Calculated properties

We ran PBEsol ΔSCF on r²SCAN+rVV10 geometries on a surface F atom (bonded to 2 Hf; 1.3 Å below the adsorbate-free surface's top heavy atom) beside intact adsorbed Si(OEt)4 on fluorinated monoclinic HfO2(-111), with 18.3 F per nm² (coverage 0.76 per nm²) (remark: its lab check passed, but had no case like this; the surface is metastable, as it has a lower form; a bond of the surface opens) and found that its core-level F 1s binding energy (from the vacuum level of the adsorbate-free surface, calibrated to one measured line) is 692.90 eV.